Simulation summary

harmonic transition-state theory on optB88-vdW//rev-vdW-DF2 predicts that the reaction SiH2I2* → SiHI2* + H* on Si-terminated IrSi(011) (axes b < a < c) precovered with 4.4 PF3 per nm² (A = 1.57 nm²) (remark: the same calculation in rev-vdW-DF2 missed its lab check on clean surfaces' barriers; the barrier may be too low, as DFT didn't follow the whole path) has a log10 of the forward rate coefficient in s⁻¹ at 200 °C of -2.7, a log10 of the forward rate coefficient in s⁻¹ at 300 °C of -0.2, a log10 of the forward rate coefficient in s⁻¹ at 400 °C of 1.7 and a log10 of the reactive sticking coefficient at 300 °C, neglecting site blocking by the layer of -12.8.

HSE06 on r²SCAN geometries gives an In atom (bonded to 7 O at 2.03 to 2.59 Å) in amorphous indium gallium zinc oxide with an atomic ratio of In:Ga:Zn = 3:2:1 (defect-free, melt-quenched sample 4) (remark: such values missed their lab check, which had only other elements; a learned potential made the glass) a ¹¹⁵In NQCC (C_Q) of -297 MHz.

r²SCAN+rVV10 predicts that AlHMe2 adsorbed on Si(111), with one H on each top Si atom (non-dissociative adsorption, θ = 0.87 nm⁻²) has an E_def,surf of 0.11 eV, a deformation energy of the adsorbate of 0.08 eV, an interaction energy between the deformed adsorbate and the deformed surface of -0.63 eV and a non-local van der Waals contribution to the adsorption energy of -0.24 eV.

rev-vdW-DF2 predicts that gaseous C8H20O2Si (SMILES CC(C)(C)[Si](O)(O)C(C)(C)C) (from the crystal with space group C2/c, 8 formula units per primitive cell) has a total dipole moment of 0.48 D, a Si-O bond length (avg.) of 1.670 angstrom and a Si-C bond length (avg.) of 1.902 angstrom.

PBEsol gives the band of the symmetric Si-C stretch of CH3 bonded to Si (mixed with the symmetric Si-O stretch of O bonded to two Si; one mode per cell) at the reacting site before the step O-SiMe3* + BCl3 → O-BCl2* + SiMe3Cl (earlier: SiMe3(NMe2) binds at O-H and loses NMe2 as HNMe2) on α-cristobalite SiO2(101) with 4.9 single silanols per nm² (1.6 nm² cell) (remark: not checked against measurements; less sure, as it couples to atoms that were held) an infrared intensity per cell for polarization perpendicular to the surface of 2.7 km/mol.

PBE0-D3(BJ)//ωB97X-D3(BJ) gives the gas-phase dissociative ionization e⁻ + Se(NH2)(NHtBu) → Se(NH2)⁺ + NHtBu + 2 e⁻ (remark: not checked against measurements) a thermodynamic threshold energy at 0 K of 10.70 eV.

PBEsol ΔSCF on HSE06 geometries predicts that an O atom (bonded to 1 W at 1.81 Å and 1 Zn at 1.98 Å with an angle of 145°; bonded to the added W; 1.4 Å into the amorphous InGaZn4O7 from the interface) at W on Zn's site with added H (charge +5; 1.9 Å into the amorphous InGaZn4O7 from the interface) in a stack of a-Al2O3-coated a-InGaZn4O7 (remark: atoms' shifts narrowly missed their lab check; one small model of the interface; includes a wider rearrangement of the stack; an unsure alignment) has an O 1s core-level shift relative to the same atom in the defect-free structure of 1.36 eV, an O 1s chemical shift due to initial-state effects, relative to the same atom in the defect-free system of 1.50 eV and a final-state term of ΔE_B(O 1s) relative to the same atom in the defect-free model of -0.14 eV.

r²SCAN predicts that an O atom (bonded to 1 In, 1 Ga and 1 Zn; 2.67 Å from the defect) at an O vacancy with one H 2.2 Å away (charge -1; as H on metal; the missing O was bonded to 2 Ga and 1 Zn; the metals nearest to the vacant site are Ga at 1.6 Å, Zn at 1.7 Å, Ga at 2.7 Å, Zn at 3.1 Å and Zn at 3.2 Å) in amorphous In-Ga-Zn oxide (In:Ga:Zn = 1:1:2) (remark: such values missed their lab check; a learned potential made the glass; metals trap two of the electrons, and in HSE06 such forms are almost never as stable as charge +1; includes a lasting rearrangement of the glass) has an electric quadrupole coupling constant C_Q of the O-17 nucleus of 4.17 MHz and a quadrupole asymmetry parameter η of 0.61.

r²SCAN ΔSCF on r²SCAN+rVV10 geometries predicts that an Al atom (bonded to 3 N, and to O of the surface) of intact adsorbed Al(NMe2)3 on hydroxylated α-Al2O3(0001), with 15.3 bridging OH per nm² (coverage 0.73 per nm²) (remark: its lab check passed, but had no case like this; its calibration, in a metal, may not carry over) has an Al 2p3/2 core ionization energy (relative to the vacuum level of the surface with no adsorbate, calibrated using one experimental peak) of 77.42 eV.

RPBE//rev-vdW-DF2 predicts that HfBr2* → HfBr* + Br* on Si-terminated HfSi(210) (b < c < a) has a barrier height from the adsorbed reactant to the transition state of 1.18 eV.

PBEsol on HSE06 geometries predicts that a phosphorus-on-indium antisite defect paired with a phosphorus-on-indium antisite defect in zinc blende InP (defect charge +1, electron spin 1/2, point symmetry ~C1) (remark: this charge is never the stable one) has a spin population summed over all In atoms of 0.20 electrons and a spin population summed over all P atoms of 0.80 electrons.

PBE0-D3(BJ)/SMD//B3LYP-D4 predicts that the Si-N cleavage reaction in silicon nitride wet etching by aqueous H2PO4⁻ (model cluster Si(NHSiH3)2(NH2)-NH2) (associative alternative to the lowest reaction path identified, at 1 M etchant with 3 more explicit waters) (remark: this method missed its lab check; ωB97M-V's Si-N barriers are far below those from measured etch rates) has a Gibbs free energy barrier at 25 °C (largest rise from the reactants or any preceding minimum) of 31.9 kJ mol⁻¹.

ωB97X-D3(BJ) predicts that a ligand-transfer intermediate in the gas-phase reaction WO2Cl2 + In(CH3)3 → WO2(CH3)Cl + In(CH3)2Cl (on the singlet surface, with no reacting bonds present except the existing W–Cl and the new W–C) has an entropy relative to the separated reactants at 298 K and 1 bar of -194.0 J/(mol K), an oxygen–indium interatomic distance for the additional bond joining the reactants of 2.21 angstrom, an O-In Mayer bond order (extra bond between the reactants) of 0.36 and a Hirshfeld fragment charge (first reactant) of -0.29 e.

r²SCAN gives tungsten in an interstitial position in monoclinic HfO2 [P21/c, monoclinic] (total spin moment of 0 μB in the +4 charge state and 1 μB in the +3 charge state) (remark: the spin is unsure; a lower electronic state was found; the host also self-traps holes; such energies were too low in their lab check) a vertical photoluminescence energy for hole capture at charge +3 of 0.70 eV and a vertical absorption energy for exciting a valence band electron to the defect at charge +4 of 2.56 eV.

HSE06 predicts that a Ga-site vacancy close to the HfO2/GaAs(110) interface (5.0 Å deep in GaAs at the lower interface 2, GaAs(110)/HfO2, 4 As neighbours) (remark: one site in one model; a broken-symmetry spin state; this method missed its lab check) has a U_eff = E(q+1) + E(q−1) − 2E(q) at q = -2 of 0.34 eV.

r²SCAN+rVV10 predicts that the reaction Zr(CF3COO)* + 3 F* → ZrF3(CF3COO)(g) at the added Zr atom (originally bonded to 6 F) on β-ZrF4(100) + 1 ZrF4 unit (cell area 1.54 nm²) (remark: not checked against measurements) has an energy required for desorption of the etch product of 2.73 eV.

HSE06 on r²SCAN geometries gives a Zn atom (bonded to 4 O; 3.51 Å from the defect) at interstitial H (charge +1; as a hydroxyl; nearest metals Zn at 2.3 Å, Zn at 2.4 Å, Zn at 2.5 Å, Zn at 2.5 Å and Zn at 2.8 Å) in In-Zn-O in the amorphous phase (In:Zn at. ratio 1:5) (remark: such values missed their lab check; a learned potential made the glass) a ⁶⁷Zn C_Q of 38.2 MHz.

r²SCAN gives oxygen in an interstitial position paired with scandium incorporated on the silicon sublattice in 4H-SiC (4H polytype, charge 0, Cs symmetry, local vibrational mode: the highest of 2, mainly a stretch of C-O) a fraction of the mode's kinetic energy on a C atom 1.36 Å from the defect's O atom of 0.50, a fraction of the mode's kinetic energy localized on the defect's O atom of 0.47 and an inclination to the c axis of the motion of the oxygen atom in the defect of 84 °.

harmonic transition-state theory on rev-vdW-DF2 gives the reaction Si3H8* → SiH3SiH2* + SiH3* on Co/Si-terminated CoSi(100) precovered with 1.3 iPr-amd per nm² (1.56 nm² cell, iPr-amd: N,N'-diisopropylacetamidinate) (remark: this method missed its lab check on clean surfaces' barriers; an adsorbate has partly split; an adsorbed state may be short-lived; it may split as it lands) a log10 of the forward rate coefficient in s⁻¹ at 200 °C of 8.7, a log10 of the forward rate coefficient in s⁻¹ at 300 °C of 9.4 and a log10 of the forward rate coefficient in s⁻¹ at 400 °C of 10.0.

r²SCAN+rVV10 gives the reaction Zr(NEtMe)4 → Zr(NEtMe)3* + NEtMe* (dissociative adsorption) on TiN(100) surface, no adsorbates or surface termination groups (surface supercell of 1.16 nm²) (remark: this method missed its lab check on barriers; a higher saddle may lie on the way; crowded by its periodic images; the saddle covers only a later part of the step) an activation energy from the adsorbed state of 1.10 eV, an apparent barrier referenced to separated reactants of -1.93 eV and an overall activation energy, largest rise from any state to a later one of 1.10 eV.

r²SCAN + transition-state theory with a kT/h prefactor gives a regular Si-N bond in the near-interface region of Si3N4 on the polar surfaces of Al0.25Ga0.75N (1.1 Å into the amorphous Si3N4 from interface 2, the N face, (000-1), of Al0.25Ga0.75N against Si3N4, total charge 0, reaction: Si-N + H2 → Si-H + H-N) (remark: one path at one site in one model; the bonds that change differ from those named; not checked against measurements) a log10 of the forward rate constant (s⁻¹) from the ZPE-corrected barrier at 125 °C of -17.6, a log10 of the forward rate constant (s⁻¹) from the ZPE-corrected barrier at 400 °C of -4.9, a log10(k_rev/s⁻¹) with zero-point energy correction at 125 °C of -13.4 and a log10(k_rev/s⁻¹) with zero-point energy correction at 400 °C of -2.4.

LAK on r²SCAN geometries predicts that an O atom (bonded to 1 In and 2 Ga; 3.16 Å from the defect) at interstitial H (charge +1; as a hydroxyl; nearest metals Ga at 2.4 Å, In at 2.6 Å, In at 2.7 Å, In at 2.9 Å and Ga at 3.1 Å) in amorphous In-Ga oxide (In:Ga = 1:2) (remark: such values missed their lab check; a learned potential made the glass) has an electric quadrupole coupling constant C_Q of the O-17 nucleus of 3.29 MHz.

HSE06 on r²SCAN geometries predicts that an O atom (bonded to 2 In, 1 Ga and 1 Zn; to 2 In and 1 Ga without the defect; 2.66 Å from the defect) at interstitial H (charge -1; as H on metal; nearest metals In at 1.8 Å, In at 3.0 Å, Ga at 3.1 Å, Ga at 3.2 Å and Ga at 3.2 Å) in amorphous indium gallium zinc oxide with an atomic ratio of In:Ga:Zn = 1:4:1 (remark: such values missed their lab check; a learned potential made the glass; usually not the lowest form at this charge; includes a lasting rearrangement of the glass) has an electric quadrupole coupling constant C_Q of the O-17 nucleus of -2.51 MHz.

r²SCAN predicts that V_O near the interface of orthorhombic HfO2 with its (100) face on amorphous SiO2 (1.9 Å deep in the a-SiO2 layer measured from interface 1, bonded to 2 Si) (remark: one site in one model; the defect moves or rebonds away from this site; not converged with the cell's size; the same calculation in HSE06 missed its lab check) has an ε(+2/0) − E_VBM (orthorhombic HfO2) of 1.43 eV.

r²SCAN gives a Ga atom (with a share of the trapped electrons; neighbours O at 1.87, 1.88 and 2.03 Å; H at 1.99 Å; nearest metal Zn at 2.40 Å; 1.72 Å from the defect) at an O vacancy holding one H (charge -1; as H on metal; the missing O was bonded to 2 Ga and 1 Zn; nearest metals Ga at 1.7 Å, Ga at 2.0 Å, Zn at 2.2 Å, Ga at 3.6 Å and Ga at 3.6 Å) in Ga-Zn-O in the amorphous phase (Ga:Zn at. ratio 1:1) (remark: a learned potential made the glass; metals trap two of the electrons) a gain ΔN_s in sphere-integrated s-state occupation, referenced to the same atom in the defect-free system of 0.07.

optB88-vdW//rev-vdW-DF2 gives the reaction Al(CH3)* → Al* + CH3* on Al/Cu-terminated η2-CuAl(001) (axes b < c < a) (remark: the same calculation in rev-vdW-DF2 missed its lab check) a barrier height from the adsorbed reactant to the transition state of 0.39 eV.

HSE06 predicts that hydrogen in an interstitial position paired with carbon incorporated on the boron sublattice in c-BN (charge -1, spin 1/2, about Cs symmetry, nucleus: N with 3 B at 1.48 to 1.49 Å, 1.96 Å from the atom with the most spin) (remark: this charge is never the stable one) has an isotropic ¹⁴N hfcc of 80.3 MHz, a ¹⁴N dipolar HFCC A_dip (A∥ = A_iso + 2A_dip) of 14.6 MHz, a quadrupolar coupling constant C_Q for nitrogen-14 of -1.93 MHz, a η of 0.15, a ∫(ρ↑ − ρ↓) dV over the atom's Voronoi cell of 0.255 electrons and an atomic s spin population ρ_s (PAW sphere) of 0.028 electrons.

rev-vdW-DF2 predicts that an ordered monolayer of the amine C8H19N (R-NH2 → RNH2*, R = octyl) on bare WC(0001), ending in W (3.9 molecules per nm², 2 per cell) (remark: this kind of calculation missed its lab check) has a z_max(molecules) − z_max(uncoated surface), excluding H atoms of 8.9 angstrom.

harmonic transition-state theory on rev-vdW-DF2 gives the reaction Hf(CH3O)(MeCp)2(NH3)* → Hf(CH3O)(MeCp)2* + NH3* on Hf/N-terminated HfN(100) (remark: this method missed its lab check on barriers) a log10 of the forward rate coefficient in s⁻¹ at 200 °C of 0.1, a log10 of the forward rate coefficient in s⁻¹ at 300 °C of 2.3, a log10 of the forward rate coefficient in s⁻¹ at 400 °C of 3.8 and a log10 of the reverse rate coefficient in s⁻¹ per surface site at 300 °C, for unit coverages of the reacting species of -3.6.

RPBE on r²SCAN geometries gives interstitial Zn in NbSi2 [P6222] (remark: not checked against measurements) a dissolution energy of Zn, referenced to bulk Zn of 3.41 eV.

HSE06 on r²SCAN+rVV10 geometries predicts that antipolar orthorhombic (Pbca) ZrO2 with Sc on 3.12% of the cation sites and H on 1.56% of the anion sites (stress-free, one quasi-random Zr31ScO63H cell) (remark: not checked against measurements) has a ΔE relative to the polar Pca2_1 phase of -6.2 meV per formula unit.

r²SCAN predicts that wurtzite AlN co-doped with Zn (8.33% of cation sites) and Ti (8.33% of cation sites) (-1% biaxially strained (0001) film, disorder represented by a single Al40Zn4Ti4N48 SQS, concerted polarization flip through the flat-layered hexagonal structure) (remark: not checked against measurements) has a barrier height for polarization switching of 434.6 meV per formula unit, a total energy change on polarization reversal with the dopant configuration frozen of 4.1 meV per formula unit and a P_sp (half the switching charge along c) of 135.4 μC/cm2.